Calculated properties

Calculations on dhcp lanthanum metal with optB88-vdW yield a unit-cell parameter a of 3.727 Å and a length of lattice vector c of 11.924 Å. When La (P63/mmc) is measured, a = 3.77, c = 12.17 Å (hexagonal).